Crystal	Symmetry	Case	Method	Remark	Calculated energy gap [eV]	lab value
FeRhAl2	P4/mmm	-	HSE06	-	0.00	-
TiSnS<sub>4</sub>	#156	-1% biaxial strain parallel to (0001)	r²SCAN+D3(BJ)	-	0.61	-
Ca2AuP	Fm-3m	on the lattice of Ba2AuP	r2SCAN	-	0.50	-
ordered InAs<sub>0.8</sub>Sb<sub>0.2</sub>	#82	-	HSE06	-	0.31	-
In2GaAlP4	P-4m2	-	r²SCAN0	-	3.03	Al0.25Ga0.25In0.5P (alloy, F-43m): band gap 2.25 eV (disordered alloy, at direct-indirect crossover composition)
InAlPAs	#25	-3.6% biaxial strain parallel to (010)	HSE06	-	1.52	-
ScCuZnAl	#216	-	BEEF-vdW	-	0.00	-
Y2In2GaN5	R-3m	-2.25% biaxial strain in the (10-10) plane	HSE06	-	2.50	-
ordered Al<sub>0.75</sub>In<sub>0.25</sub>O	#38	-	HSE06	-	3.05	-
pyrite-type PtSb2	Pa-3	-2.25% biaxial strain in the (001) plane, other dimensions held	LAK	doubtful: so small a gap may close between the k-points	0.04	unstrained PtSb2 (pyrite, Pa-3): band gap 0.1 eV (indirect, optical absorption)
CsRbAu<sub>2</sub>Te<sub>2</sub>Se<sub>4</sub>	#5	-	HSE06	-	1.76	-
CdGa<sub>2</sub>Se<sub>4</sub>	#111	-	r2SCAN	-	1.47	CdGa2Se4 (defect chalcopyrite, I-4): band gap 2.43 eV (298 K)
AlHfNbO<sub>6</sub>	#163	-	r2SCAN	-	2.85	-
Sr2Ga2O5	C2/m	on the lattice of Sr2In2O5	r²SCAN+D3(BJ)-ATM	-	1.82	-
CaCoS2O8	C2/m	-	HISS	-	6.54	-
MoNi<sub>2</sub>	#227	cell parameters taken from NbNi<sub>2</sub>	LDA	-	0.00	-
Cu<sub>2</sub>NiSnO<sub>4</sub>	#10	-	PBEsol+DMFT	-	1.22	-
ordered Zr<sub>0.75</sub>Hf<sub>0.25</sub>N	#25	-	HSE06	-	0.00	-
Ir<sub>2</sub>Ni	#164	uniaxially strained by +2% along [11-20]	HISS	-	0.00	-
Cs<sub>2</sub>AuCl	#160	-	HSE06	-	3.27	-
ordered Sn<sub>0.5</sub>Si<sub>2.5</sub>N<sub>4</sub>	#6	-	HSEsol+SOC	-	4.45	-
alpha-TeO2	P41212	-	HISS+SOC	-	4.66	optical gap 3.75 eV (α)
GaAl<sub>3</sub>PNAs<sub>2</sub>	#8	-	HSE06	-	0.52	-
ordered Sr<sub>0.5</sub>Ca<sub>0.5</sub>O<sub>2</sub>	#13	-	HSE06	-	5.19	-
NiGe	Pm-3m	-	LDA	-	0.00	-
In<sub>2</sub>Ga<sub>2</sub>Al<sub>3</sub>Sb<sub>7</sub>	#160	-	PBE0-1/3+SOC	-	1.45	-
Ti<sub>3</sub>Ni<sub>3</sub>GeSi<sub>2</sub>	#189	-	HSE06	-	0.00	-
W<sub>2</sub>Ti<sub>4</sub>C<sub>5</sub>Si	#156	-	optB88-vdW	-	0.00	-
Sc<sub>6</sub>Sn<sub>2</sub>N	#225	-	HSE12	-	0.00	-
CaCdC<sub>4</sub>N<sub>4</sub>S<sub>4</sub>	#5	-	AK13	-	3.54	-
Hg<sub>6</sub>ZnS<sub>2</sub>Se<sub>5</sub>	#160	-	r²SCAN+SOC	-	0.00	-
CaCdHf<sub>2</sub>O<sub>6</sub>	#44	-	r²SCAN+D3(BJ)-ATM	-	3.45	-